Calculated properties

compound, case, functional, remark, result
Cu + I system (two neutral atoms in free space), "lowest-energy state found, with respect to the isolated atoms", scalar-relativistic CCSD(T), not checked against measurements, pair potential V(r) at r = 0.3 Å 9367.5 eV; pair potential V(r) at r = 0.5 Å 2239.3 eV; pair potential V(r) at r = 0.6 Å 1220.3 eV; pair potential V(r) at r = 0.8 Å 438.4 eV; pair potential V(r) at r = 0.9 Å 264.5 eV; pair potential V(r) at r = 1 Å 159.8 eV
B + Bi system (two neutral atoms in free space), "lowest-energy state found, with respect to the isolated atoms", scalar-relativistic Hartree-Fock, not checked against measurements, pair potential V(r) at r = 0.2 Å 6618.9 eV; pair potential V(r) at r = 0.25 Å 4136.8 eV; pair potential V(r) at r = 0.3 Å 2734.2 eV; pair potential V(r) at r = 0.35 Å 1864.6 eV; pair potential V(r) at r = 0.4 Å 1315.6 eV; pair potential V(r) at r = 0.45 Å 958.2 eV
an isolated pair of neutral Ag and Ir atoms, "lowest electronic state found, relative to the separate atoms", scalar-relativistic r2SCAN, "not checked against measurements; lacks spin-orbit coupling, which matters here", pair potential V(r) at r = 1.8 Å 5.982 eV; pair potential V(r) at r = 2 Å 0.781 eV; pair potential V(r) at r = 2.2 Å -1.301 eV; pair potential V(r) at r = 2.4 Å -1.964 eV
an isolated pair of neutral Zn and Cs atoms, "lowest electronic state found, relative to the separate atoms", scalar-relativistic PBE0, not checked against measurements, pair potential V(r) at r = 2.2 Å 3.328 eV; pair potential V(r) at r = 2.4 Å 2.034 eV; pair potential V(r) at r = 2.6 Å 1.281 eV; pair potential V(r) at r = 2.8 Å 0.842 eV; pair potential V(r) at r = 3 Å 0.458 eV; pair potential V(r) at r = 3.25 Å 0.173 eV
an isolated pair of neutral Ca and Hg atoms, "lowest electronic state found, relative to the separate atoms", scalar-relativistic Hartree-Fock, not checked against measurements, pair potential V(r) at r = 2.2 Å 3.663 eV; pair potential V(r) at r = 2.4 Å 2.246 eV; pair potential V(r) at r = 2.6 Å 1.476 eV; pair potential V(r) at r = 2.8 Å 0.896 eV; pair potential V(r) at r = 3 Å 0.558 eV; pair potential V(r) at r = 3.25 Å 0.334 eV
an isolated pair of neutral C and Ge atoms, "lowest electronic state found, relative to the separate atoms", scalar-relativistic CCSD(T), not checked against measurements, pair potential V(r) at r = 1.5 Å -1.929 eV
Co + Mo system (two neutral atoms in free space), "lowest-energy state found, with respect to the isolated atoms", scalar-relativistic LDA, not checked against measurements, pair potential V(r) at r = 0.6 Å 987.7 eV; pair potential V(r) at r = 0.7 Å 528.2 eV; pair potential V(r) at r = 0.8 Å 292.1 eV; pair potential V(r) at r = 0.9 Å 167.1 eV; pair potential V(r) at r = 1 Å 96.97 eV; pair potential V(r) at r = 1.1 Å 55.59 eV
pair of neutral Kr atoms in vacuum, "lowest-energy state found, with respect to the isolated atoms", scalar-relativistic LDA, the same calculation in r2SCAN missed its lab check on noble gases' repulsion below 80 eV, pair potential V(r) at r = 2.2 Å 3.973 eV; pair potential V(r) at r = 2.4 Å 2.000 eV; pair potential V(r) at r = 2.6 Å 0.951 eV; pair potential V(r) at r = 2.8 Å 0.414 eV; pair potential V(r) at r = 3 Å 0.150 eV; pair potential V(r) at r = 3.25 Å 0.013 eV
Be + Mg system (two neutral atoms in free space), "lowest-energy state found, with respect to the isolated atoms", scalar-relativistic CCSD(T), "not checked against measurements; less sure, as one determinant describes the pair poorly", pair potential V(r) at r = 1.4 Å 7.990 eV; pair potential V(r) at r = 2.4 Å 0.395 eV; pair potential V(r) at r = 2.6 Å 0.177 eV
Ca + Tc system (two neutral atoms in free space), "lowest-energy state found, with respect to the isolated atoms", scalar-relativistic ωB97M-V, not checked against measurements, pair potential V(r) at r = 0.25 Å 9058.7 eV; pair potential V(r) at r = 0.3 Å 6020.0 eV; pair potential V(r) at r = 0.35 Å 4121.0 eV; pair potential V(r) at r = 0.4 Å 2855.0 eV; pair potential V(r) at r = 0.45 Å 2048.1 eV; pair potential V(r) at r = 0.5 Å 1510.4 eV
Pd + Hf system (two neutral atoms in free space), "lowest-energy state found, with respect to the isolated atoms", scalar-relativistic r2SCAN, not checked against measurements, pair potential V(r) at r = 0.35 Å 10949.1 eV; pair potential V(r) at r = 0.4 Å 7479.5 eV; pair potential V(r) at r = 0.45 Å 5188.2 eV; pair potential V(r) at r = 0.5 Å 3642.2 eV; pair potential V(r) at r = 0.6 Å 1936.4 eV; pair potential V(r) at r = 0.7 Å 1098.5 eV
Ni + Kr system (two neutral atoms in free space), "lowest-energy state found, with respect to the isolated atoms", scalar-relativistic PBE0, not checked against measurements, pair potential V(r) at r = 0.25 Å 10276.3 eV; pair potential V(r) at r = 0.3 Å 6790.6 eV; pair potential V(r) at r = 0.35 Å 4484.2 eV; pair potential V(r) at r = 0.4 Å 3085.4 eV; pair potential V(r) at r = 0.45 Å 2212.4 eV; pair potential V(r) at r = 0.5 Å 1619.0 eV